First-principles data

2H-MoSe2 [P63/mmc], Au on Mo's site / r2SCAN+rVV10 / distance from the Au atom to its nearest neighbour, Se (charge +1) 2.47 Å / displacement of the Au atom from the lattice site (charge +1) 0.55 Å
orthorhombic Sb2Se3 [Pnma], Au in an interstitial position (Au_i) / DD-RSH-CAM (remark: this charge state isn't settled) / distance from the Au atom to its nearest neighbour, Se (charge +3) 2.53 Å / distance from the Au atom to its nearest neighbour, Se (charge +1) 2.40 Å / distance from the Au atom to its nearest neighbour, Se (charge -1) 2.69 Å